First-principles data

ScZr<sub>2</sub>TiBi<sub>2</sub> (I4mm, #107) / r2SCAN meta-GGA / product of resistivity and electron mean free path along the least favourable axis 70.2 ×10⁻¹⁶ Ω m²
Ba<sub>4</sub>AgGa<sub>3</sub> (Pmm2, #25) / r2SCAN meta-GGA / product of resistivity and electron mean free path along the least favourable axis 65.5 ×10⁻¹⁶ Ω m² / degree of spin polarization of the current -5 %
La<sub>2</sub>CuGaAl<sub>6</sub> (P4mm, #99) / r2SCAN meta-GGA / product of resistivity and electron mean free path along the least favourable axis 39.7 ×10⁻¹⁶ Ω m²
Sr2Au3As (Fmmm) / r2SCAN meta-GGA / product of resistivity and electron mean free path along the least favourable axis 273 ×10⁻¹⁶ Ω m²
Zr<sub>2</sub>CoCu (Amm2, #38) / r2SCAN meta-GGA / product of resistivity and electron mean free path along the least favourable axis 26.3 ×10⁻¹⁶ Ω m²
MnTa4C2S4 (P2/m) / r2SCAN meta-GGA / product of resistivity and electron mean free path along the least favourable axis 120 ×10⁻¹⁶ Ω m²
FeNiP (I-4m2, #119) / r2SCAN meta-GGA / product of resistivity and electron mean free path along the least favourable axis 48.1 ×10⁻¹⁶ Ω m²
WRh<sub>2</sub>Pd (Pmmn, #59) / r2SCAN meta-GGA / product of resistivity and electron mean free path along the least favourable axis 19.5 ×10⁻¹⁶ Ω m²
ScNbRu<sub>2</sub> (P4/mmm, #123) / r2SCAN meta-GGA / product of resistivity and electron mean free path along the least favourable axis 26.5 ×10⁻¹⁶ Ω m²
Rh<sub>12</sub>Si<sub>5</sub> (I4/m, #87) / r2SCAN meta-GGA / product of resistivity and electron mean free path along the least favourable axis 24.0 ×10⁻¹⁶ Ω m²
Au<sub>13</sub>Si<sub>2</sub> (P-1, #2) / r2SCAN meta-GGA / product of resistivity and electron mean free path along the least favourable axis 17.6 ×10⁻¹⁶ Ω m²
Ba<sub>2</sub>MgAu<sub>4</sub>Al<sub>3</sub> (P-4m2, #115) / r2SCAN meta-GGA / product of resistivity and electron mean free path along the least favourable axis 22.7 ×10⁻¹⁶ Ω m²